{"compound": "Ca2Sn", "space_group": "P63/mmc", "method": "r²SCAN", "L*": 80, "CIE 1976 a* coordinate": -5, "yellowness (b*)": 5, "metric chroma C*ab": 7}
{"compound": "Cu5Si", "space_group": "Amm2", "method": "r²SCAN", "L*": 86, "CIE 1976 a* coordinate": 0.00, "yellowness (b*)": 5, "metric chroma C*ab": 5}